DFT results

DFT-r2SCAN predicts that K₂LaBiSe₄ (potassium lanthanum bismuth selenide) in P2/m has an enthalpy of formation of -1.51 eV atom⁻¹.
DFT-PBEsol predicts that ordered TaW₀.₅Mo₀.₅N₂ in Amm2 (remark: without LO-TO splitting) has a highest optical phonon frequency at Γ of 612 1/cm.
DFT-r2SCAN gives Ti5TaAl2C4 in P-3m1 an enthalpy of formation of -0.90 eV atom⁻¹.
AM05 gives BaPtIn₅ intermetallic in P4/mmm a DOS within ~0.2 eV of EF of 0.379 states/eV per atom.